- In2SiS3 (space group P-1): r2SCAN+rVV10 volume 25.1 Å^3/atom
- Ni2FeO4 (space group Fd-3m): DFT-r2SCAN volume 9.8 Å^3/atom
- MgCu4Sb (space group F-43m): DFT-r2SCAN volume 14.6 Å^3/atom
- Ag2CdSiTe4 (space group I-4): HSE06+D3 volume 30.0 Å^3/atom